Computed values

Formula & Symmetry & System & Theory & Remark & Result \\
\hline
Ga$_5$N$_2$P$_3$ & Imm2, no. 44 & (100) facet, 7.1 Å film & HSEsol & doubtful: it includes the strain energy of another functional's geometry & surface energy 0.82 J/m² \\
LaIrZn & P-6m2 & (11-20) surface, 10.8 Å film & DFT (PBEsol) & - & density of states within about 0.2 eV of the Fermi level 0.461 states/eV per atom \\
W3Mo5 & Im-3m & neutral C interstitial, 32-atom cell, W-rich & BEEF-vdW & doubtful: it includes the strain energy of another functional's geometry & formation energy 1.95 eV \\
AuVZr$_2$N & P4/mmm, no. 123 & Cr$_{\mathrm{V}}$, 25% Cr & DFT (r2SCAN) & doubtful: the cells may be in different spin or electronic states, so their differences needn't come from the stated change & mean distance from the doped site to its 2 nearest neighbours 1.975 Å \\
CsKO & C2/m & (001) surface, 20.3 Å film & GAM & - & ionization energy 2.01 eV \\
Pt2NiAl3 & R3m & Ga substituting for Al (site 2 of 3), 4.76% Ga & vdW-DF-cx & - & density of states within about 0.4 eV of the Fermi level 0.505 states/eV per atom \\
InAu$_5$Pd$_6$ & Immm, no. 71 & neutral In$_{\mathrm{Pd}}$ (next to 6 Au, 2 In and 4 Pd), 36-atom cell & DFT (r2SCAN) & - & mean outward shift of the defect site's first shell of neighbours 0.031 Å; largest shift of a host atom 0.169 Å \\
Mg$_2$RaS$_3$ & Immm, no. 71 & (010) facet, 5.2 Å film & HISS & - & computed smallest direct gap 4.254 eV \\
V$_3$Ta$_4$ & P6/mmm, no. 191 & neutral vanadium antisite on the Ta site (14-fold site), 28-atom cell, V-rich & DFT (r2SCAN) & - & formation energy 0.10 eV \\
AuTlThS$_3$ & Cmcm, no. 63 & - & DFT (PBEsol) & - & volume 24.6 Å³ per atom \\
Be$_2$H$_3$BO$_5$ & P1, no. 1 & free-standing 2D crystal, 3 layers & MACE-MPA-0+D3(BJ) (machine-learned potential) & - & cleavage energy 2.36 J/m² \\
Na2LaSbTe2S2 & P2/m & - & r2SCAN+D3(BJ)-ATM & doubtful & electron effective mass 0.24 electron masses \\
La3IrNi2Zn3 & P-62m & (10-10) surface, 12.3 Å film & DFT (r2SCAN) & - & density of states within about 0.2 eV of the Fermi level 0.694 states/eV per atom \\
HfTiCN & Pmm2, no. 25 & neutral Ti$_{\mathrm{Hf}}$ (next to 2 C and 4 N), 32-atom cell & hybrid DFT (HSE06) & - & density of states within about 0.4 eV of the Fermi level 0.231 states/eV per atom \\
Li2Sb & P-62c & Ge substituting for Sb (11-fold site), 1 in 12 & DFT (PBEsol) & doubtful & substitution energy 1.25 eV \\
GaRh$_2$BaAs & I4mm, no. 107 & (100) facet, 4.2 Å film & DFT (PBEsol) & - & surface energy 1.26 J/m² \\
SnPd$_9$Hf$_2$ & P4/mmm, no. 123 & neutral V$_{\mathrm{Hf}}$, 24-atom cell & DFT (r2SCAN) & - & density of states within about 0.4 eV of the Fermi level 0.554 states/eV per atom \\
ordered MoSe$_{0.5}$Te$_{1.5}$ & Pm, no. 6 & free-standing 2D crystal, 2 layers & DFT-LDA & - & computed band gap 0.00 eV \\
Ga$_4$In$_2$BP$_7$ & Cm, no. 8 & neutral Ga$_{\mathrm{In}}$ (site 1 of 2), 28-atom cell & r2SCANh & - & computed widest gap near the Fermi level 1.572 eV; computed gap between filled and empty levels 1.572 eV \\
monoclinic barium carbonate & - & neutral V$_{\mathrm{O}}$ (site 1 of 2), 40-atom cell & hybrid DFT (HSE06) & - & mean outward shift of the defect site's first shell of neighbours -0.209 Å; largest shift of a host atom 0.216 Å \\
ordered Sr$_{0.8}$Ca$_{0.2}$O & I4/m, no. 87 & Y$_{\mathrm{Ca}}$, 1 in 4 & hybrid DFT (HSE06) & doubtful: it includes the strain energy of another functional's geometry & substitution energy 0.26 eV \\
Zn$_2$HgCd$_3$Te$_6$ & P3m1, no. 156 & neutral Hg$_{\mathrm{Te}}$ (site 4 of 6), 36-atom cell & hybrid DFT (HSE06) & - & computed widest gap near the Fermi level 0.591 eV; computed gap between filled and empty levels 0.000 eV \\
ZnNi$_3$Si$_2$ & P6/mmm, no. 191 & Pd$_{\mathrm{Ni}}$, 1 in 18 & optPBE-vdW & doubtful: it includes the strain energy of another functional's geometry & substitution energy 0.17 eV \\
Mg3Hf2ZrN6 & C2/m & - & DFT (PBEsol) & - & elastic Debye temperature 632.2 K \\